Calculated properties

When a single Cu adatom on Cu(110) is calculated with r2SCAN+rVV10, the shortest distance to an Cu atom at the transition state of the lowest-barrier hop is 2.29 Å, the height above the topmost atom of the clean surface at the saddle point of the lowest-barrier hop is 1.07 Å, the Bader charge at the transition state for the most favourable hop is 0.01 e and the magnitude of the adatom's Hirshfeld spin moment at the transition state of the lowest-barrier hop is 0.00 Bohr magnetons.